Q: What does the study of a defect (r2SCAN, against HSE06's band edges, with one trapped carrier's self-interaction removed) give for an yttrium dopant on a titanium site in pre-perovskite lead titanate?
A: The ΔEf of the defect at midgap under optimal growth conditions for its formation is 0.94 eV.

Q: What does r2SCAN, against HSE06's band edges give for copper at an interstitial site in ZnAg₂SiO₄ in #7?
A: The distance of the deepest charge transition level from the closer band edge is 0.64 eV.